Simulation summary

| Crystal | Case | Theory | Remark | Change in adsorption energy relative to the clean surface (positive = weaker binding) [eV] |
|---|---|---|---|---|
| HCOOH on (211)-oriented iridium with a preadsorbed MeCp density of 1.6 × 10¹⁴ cm⁻² | 1.82 nm² of surface per periodic cell | optB88-vdW//rev-vdW-DF2 | the same calculation in rev-vdW-DF2 missed its lab check on clean surfaces; the clean surface's cell may differ in width | 0.01 |
| SiH3SiHSiH3 adsorbed on Si-terminated TaSi2(10-12) precovered with 7.9 Br per nm² | 1.53 nm² of surface per periodic cell | RPBE//rev-vdW-DF2 | the same calculation in rev-vdW-DF2 missed its lab check on clean surfaces; the surface itself rearranges; an adsorbed state may be short-lived; an adsorbate has partly split; the layer has a lower arrangement that the search missed; may include a further rebuilding of the surface | 2.19 |
| CH2OH adsorbed on the (110) face of molybdenum with an existing adlayer of 2.3 acac/nm² | 1.75 nm² cell, acac: acetylacetonate | optB88-vdW//rev-vdW-DF2 | the same calculation in rev-vdW-DF2 missed its lab check on clean surfaces; the layer has a lower arrangement that the search missed; the clean surface's cell may differ in width | 0.56 |
| H2(ads) on (Al,Ir)-terminated IrAl(110) with Cl preadsorbed at 8.8 nm⁻² | 1.02 nm² of surface per periodic cell | RPBE//rev-vdW-DF2 | the same calculation in rev-vdW-DF2 missed its lab check on clean surfaces; it may split as it lands | 0.00 |
| NH3 on the Ru(10-15) surface at a 2,3-dimethyl-1,3-butadiene precoverage of 1.2 molecules nm⁻² | 1.69 nm² cell, dmbd: 2,3-dimethylbutadiene | rev-vdW-DF2 | this method missed its lab check on clean surfaces; the clean surface's cell may differ in width | 0.14 |
| Si2Cl6 on the Si-terminated IrSi(011) surface (axes b < a < c) with a precoverage of 19.1 Ir per nm² | 1.57 nm² of surface per periodic cell | optB88-vdW//rev-vdW-DF2 | the same calculation in rev-vdW-DF2 missed its lab check on clean surfaces; the surface itself rearranges; it binds differently on the clean surface | -0.18 |
| Al(CH3)2Cl adsorbed on Al-terminated RuAl(100) with 2.5 EtCp groups per nm² adsorbed beforehand | 1.61 nm² of surface per periodic cell | RPBE//rev-vdW-DF2 | the same calculation in rev-vdW-DF2 missed its lab check on clean surfaces; the search may have missed a lower arrangement of the layer; the clean surface's cell may differ in width | 1.94 |
| Ni(iPr-amd)2 adsorbed on Ni/Si-terminated NiSi(111) precovered with 0.6 iPr-amd per nm² | 1.54 nm² cell, iPr-amd: N,N'-diisopropylacetamidinate | RPBE//rev-vdW-DF2 | the same calculation in rev-vdW-DF2 missed its lab check on clean surfaces; the surface itself rearranges; it binds differently on the clean surface | 1.81 |
| Ni(dmap)2 adsorbed on Al/Ni-terminated NiAl(110) precovered with 1.8 dmap per nm² | 1.64 nm² cell, dmap: 1-dimethylamino-2-propoxide | optB88-vdW//rev-vdW-DF2 | the same calculation in rev-vdW-DF2 missed its lab check on clean surfaces; the search may have missed a lower arrangement of the layer; the clean surface was searched harder than the layer; it binds differently on the clean surface | 1.27 |
| SiH3 adsorption on CoSi(100) terminated by both Co and Si, bearing 1.9 preadsorbed ethylcyclopentadienyl ligands per nm² | 1.56 nm² of surface per periodic cell | optB88-vdW//rev-vdW-DF2 | the same calculation in rev-vdW-DF2 missed its lab check on clean surfaces; the clean surface's cell may differ in width | -0.14 |
| WOF4 adsorbate on a tetragonal WSi2(112) slab with Si termination and a pre-existing I adlayer of 5.6 atoms nm⁻² | 1.24 nm² of surface per periodic cell | RPBE//rev-vdW-DF2 | the same calculation in rev-vdW-DF2 missed its lab check on clean surfaces; the surface itself rearranges; the layer has a lower arrangement that the search missed; may include a further rebuilding of the surface; it binds differently on the clean surface | 0.27 |
| MoI4 adsorbed on Si-terminated tetragonal MoSi2(112) precovered with 8.1 Cl per nm² | 1.24 nm² cell | optB88-vdW//rev-vdW-DF2 | the same calculation in rev-vdW-DF2 missed its lab check on clean surfaces; the surface itself rearranges; it may split as it lands; an adsorbed state may be short-lived; the layer has a lower arrangement that the search missed; may include a further rebuilding of the surface; it binds differently on the clean surface | 2.61 |
| SiH3SiH2 adsorbed on Ni-terminated δ-Ni2Si(100) (axes b < a < c) precovered with 22.9 Ni per nm² | 1.05 nm² of surface per periodic cell | optB88-vdW//rev-vdW-DF2 | the same calculation in rev-vdW-DF2 missed its lab check on clean surfaces; a pose with a barely broken bond is lower; an adsorbed state may be short-lived; a bond is so stretched that an adsorbate may be little more than its pieces | -0.19 |
| MoCl5 adsorbed on the CH3-precovered Si-terminated Mo3Si(110) surface (5.9 CH3/nm²) | 1.35 nm² of surface per periodic cell | rev-vdW-DF2 | this method missed its lab check on clean surfaces; the layer rearranges into a higher form than its reference, and a lower one may exist; it may split as it lands | 1.34 |
| AlH(CH3)2 adsorbed on Al-terminated θ-CuAl2(001) precovered with 3.8 (Cp) per nm² | 1.83 nm² of surface per periodic cell | rev-vdW-DF2 | this method missed its lab check on clean surfaces; the surface itself rearranges; an adsorbed state may be short-lived; the search may have missed a lower arrangement of the layer; the clean surface's cell may differ in width; it binds differently on the clean surface | 0.72 |
| NH2NH adsorbed on Rh(111) precovered with 1.3 hfac per nm² | 1.57 nm² cell, hfac: hexafluoroacetylacetonate | r2SCAN+rVV10//rev-vdW-DF2 | the same calculation in rev-vdW-DF2 missed its lab check on clean surfaces; the slab's lower magnetic state isn't used; the clean surface's cell may differ in width | -0.31 |
| SiH3 adsorbed on Si-terminated MnP-type RhSi(011) (axes b < a < c) precovered with 4.4 PF3 per nm² | 1.58 nm² of surface per periodic cell | rev-vdW-DF2 | this method missed its lab check on clean surfaces; an adsorbed state may be short-lived | 0.73 |
| AlH(CH3)2 adsorbed on the CH3-precovered Al-terminated Al3Ta(110) surface (8.6 CH3/nm²) | 1.4 nm² of surface per periodic cell | RPBE//rev-vdW-DF2 | the same calculation in rev-vdW-DF2 missed its lab check on clean surfaces; an adsorbed state may be short-lived; the layer has a lower arrangement that the search missed; it binds differently on the clean surface | 1.04 |
| adsorbed H2O on RhAl(110) (mixed Al/Rh termination, Al(CH3) precoverage 6.9 nm⁻²) | 1.01 nm² of surface per periodic cell | r2SCAN+rVV10//rev-vdW-DF2 | the same calculation in rev-vdW-DF2 missed its lab check on clean surfaces; it binds differently on the clean surface | 0.42 |